Computed values

* Ta (space group Im-3m), Pd solute substituting for Ta at the 71° mixed dislocation with Burgers vector 1/2⟨111⟩, Burgers vector 1/2⟨111⟩, line along ⟨111⟩, glide plane (110), one defect per 8.5 Å of line: DFT (PBEsol) distance from Pd to its nearest atom (at the core) 2.57 Å, Löwdin charge of Pd (at the core) 0.39 e, distance of its best site from the core's centre 1.4 Å, excess Voronoi volume of its best site in the clean core -4.4 %